We ran PBE on aluminum substituting for tin in C6 Si5 Sn1 (space group No. 8) (site fraction 1/4) and found that its cell length a is 5.493 Å, its cell length b is 9.512 Å, its c is 5.485 Å, its mean distance between the dopant and its 4 nearest neighbours is 2.020 Å and its change in cell volume per atom is -1.157 %. When a neutral tellurium antisite on the tungsten site (next to 2 Mo and 6 Te) in Mo2 Se1 Te7 W2 (space group No. 6) (24 atoms per supercell) is calculated with PBE+D3(BJ), the mean radial displacement of the defect's first coordination shell (positive outward) is 0.215 Å and the maximum displacement of a host atom from its unrelaxed position is 0.573 Å.